DFT results

Within r2SCAN+D3(BJ), a neutral native Sb interstitial (Sb_i) in Ti2SbTe2 [R-3m] (cell size N_atoms = 35) is found to have a N(E) within ~0.4 eV of E_F of 0.700 states/eV per atom.

Within PBEsol, a (11-20) slab of ordered In0.5Ga0.5P0.75As0.25 [P3m1] (film thickness 8.0 Å) is found to have an IP of 5.32 eV.

SnZrO3 [R-3] was studied in r2SCAN+rVV10, where its a equals 5.425 Å and its cell parameter along the c axis equals 20.28 Å.

Within PBEsol, neutral Cu in an interstitial position (Cu_i) in lithium tetrahydroborate phase III (cell size N_atoms = 48) (remark: doubtful) is found to have a theoretical widest DOS gap near the Fermi level E_F of 2.232 eV.

Li incorporated on the Ti sublattice (LiTi) in tetragonal STO [I4/mcm] (site fraction 1/8) was studied in LDA+U (remark: doubtful: the moment doesn't fit the electron count, so bands are partly filled on this k-mesh), where its total magnetic moment per cell equals 1.2 μB and its maximum atom-resolved spin moment equals 0.178 μB.

A (11-20) slab of CaPtAl2 [R3m] (film thickness 10.8 Å) was studied in PET-MAD-S 1.6 (machine-learned potential), where its surface energy equals 1.19 J/m2.

Within PBEsol, N incorporated on the P sublattice (NP) (site 1 of 4) in Ga5AlP6 [Pmm2] (site fraction 1/12) is found to have a substitution energy of 0.08 eV.

A neutral Sc-site vacancy (VSc) (site 2 of 3) in MgSc5Pt4 [P4/mmm] (40-site supercell, all Δμ = 0 relative to the elemental phases) was studied in vdW-DF2 (remark: doubtful: it includes the strain energy of another functional's geometry), where its formation energy E_f equals 1.25 eV.

Within OFR2, a (001) slab of CaAgF4 [I41/a] (film thickness 10.1 Å) (remark: doubtful: it includes the strain energy of another functional's geometry) is found to have a surface energy of 0.44 J/m2.

A (010) slab of zinc metatitanate [Cmc21] (film thickness 13.7 Å) was studied in HSE06, where its electron affinity χ equals 3.05 eV.

A (11-20) slab of Tl2MnSnCl6 [R-3] (film thickness 14.8 Å) was studied in PBEsol (remark: not the ground state), where its net magnetic moment μ equals 0.50 μ_B/atom.

The (100) surface of Sc2SnO2 [I4/mmm] (7.1 Å film) was studied in HSE06 (remark: doubtful), where its work function Φ equals 3.11 eV.

Pt substituting for Pd in TaPd2 [Immm] (1 in 18) was studied in PET-OMat-S (machine-learned potential), where its substitution energy equals -0.54 eV.

Mg2SnGe2O8 [C2/m] was studied in AK13, where its m_h* (harmonic average over directions) equals 3.647 m_0.

BaLaTi2O6 [P4/mmm] was studied in HSE06, where its N(E) within ~0.4 eV of E_F equals 0.222 states/eV per atom.

Within PBEsol, zinc-blende BP [F-43m] is found to have a theoretical widest DOS gap near the Fermi level E_F of 1.113 eV and a theoretical energy gap between occupied and unoccupied states of 1.113 eV. In the lab, BP (F-43m) shows a band gap of 2.0 eV (adamantine, 300 K).